{"compound": "orthorhombic Zr2VRu3Si3", "space_group": "Amm2", "system": "+3% axial strain in the [001] direction", "method": "GGA-PBEsol", "magnetic moment per atom [Bohr magnetons per atom]": 0.00}
{"compound": "monoclinic GeZr2O6", "space_group": "C2", "method": "GGA-PBE", "formation enthalpy [eV atom⁻¹]": -2.66}